Computed values

Within r2SCAN meta-GGA, orthorhombic Sr2YCu3O7 (No. 47) is found to have a largest atomic moment of 0.38 μB, a magnetisation of 0.00 T, a size of the spin polarisation at Fermi level of 0.00 % and a lead of parallel spins over the best other order of -19 meV per magnetic atom.
Within r²SCAN+U, BeFe2O4 (Pnma) is found to have a largest atomic moment of 3.98 μB, a magnetisation of 0.00 T and a lead of parallel spins over the best other order of -139 meV per magnetic atom.
cubic IrIn (No. 221) was studied in r2SCAN meta-GGA (remark: the magnetic order is undecided), where its largest atomic moment equals 0.11 μB, its magnetisation equals 0.04 T and its size of the spin polarisation at Fermi level equals 57 %.
Within r2SCAN meta-GGA, orthorhombic LiCoSbO4 (No. 74) is found to have a largest atomic moment of 2.55 μB, a magnetisation of 0.00 T and a lead of parallel spins over the best other order of -8 meV per magnetic atom.
Within r²SCAN+rVV10, triclinic MgV8O20 (No. 2) is found to have a largest atomic moment of 0.35 μB, a magnetisation of 0.00 T and a lead of parallel spins over the best other order of -1 meV per magnetic atom.
Within r2SCAN meta-GGA, cubic TiFeNi6 (No. 225) is found to have a largest atomic moment of 3.35 μB, a magnetisation of 0.71 T, a size of the spin polarisation at Fermi level of 70 % and a lead of parallel spins over the best other order of 132 meV per magnetic atom.
NiAs-type chromium antimonide was studied in revTPSS, where its largest atomic moment equals 2.72 μB, its magnetisation equals 0.00 T and its size of the spin polarisation at Fermi level equals 0.00 %. As measured, it has an ordered moment of 2.7 μB (hexagonal, for Cr, neutron diffraction).
Within r2SCAN meta-GGA, tetragonal V8Be (No. 139) (remark: the magnetic order is undecided) is found to have a largest atomic moment of 0.52 μB, a magnetisation of 0.00 T, a size of the spin polarisation at Fermi level of 0.00 % and a lead of parallel spins over the best other order of -2 meV per magnetic atom.
GdFeO3-type lanthanum titanium trioxide was studied in r²SCAN+U, where its largest atomic moment equals 0.65 μB, its magnetisation equals 0.00 T and its lead of parallel spins over the best other order equals -7 meV per magnetic atom. As measured, it has an ordered moment of 0.45 μB (for Ti, 10 K, G-type antiferromagnet, powder neutron diffraction). As measured, LaTiO3 (phase not stated) has a saturation moment per atom of 0.0014 μB (polycrystal, 4.2 K, weak ferromagnet, approximate value).
tetragonal barium gadolinium niobate (No. 87) was studied in r2SCAN meta-GGA (remark: the magnetic order is undecided), where its largest atomic moment equals 6.84 μB, its magnetisation equals 0.53 T and its lead of parallel spins over the best other order equals 0.0 meV per magnetic atom.
Within r2SCAN meta-GGA, cubic Tm4PdTl (No. 216) (remark: 4f moments left out) is found to have a largest atomic moment of 0.02 μB, a magnetisation of 0.01 T and a size of the spin polarisation at Fermi level of 1 %.
orthorhombic Na2MnCl4 (No. 55) was studied in r2SCAN meta-GGA, where its largest atomic moment equals 4.43 μB, its magnetisation equals 0.00 T and its lead of parallel spins over the best other order equals -2 meV per magnetic atom.
Within r2SCAN meta-GGA, hexagonal Ba2Mn2Bi2O (No. 194) is found to have a largest atomic moment of 3.68 μB, a magnetisation of 0.00 T and a lead of parallel spins over the best other order of -91 meV per magnetic atom.
Within r²SCAN+U, monoclinic LiGdCu6O8 (No. 10) is found to have a largest atomic moment of 6.86 μB, a magnetisation of 0.00 T and a lead of parallel spins over the best other order of -69 meV per magnetic atom.
Within r²SCAN+rVV10, BaIn (Cmcm) is found to have a largest atomic moment of 0.14 μB, a magnetisation of 0.00 T, a size of the spin polarisation at Fermi level of 0.00 % and a lead of parallel spins over the best other order of -36 meV per magnetic atom.
tetragonal ordered Cs0.5Rb0.5O3 (No. 140) was studied in r²SCAN+rVV10 (remark: the magnetic order is undecided), where its largest atomic moment equals 0.30 μB, its magnetisation equals 0.08 T and its lead of parallel spins over the best other order equals 0.0 meV per magnetic atom.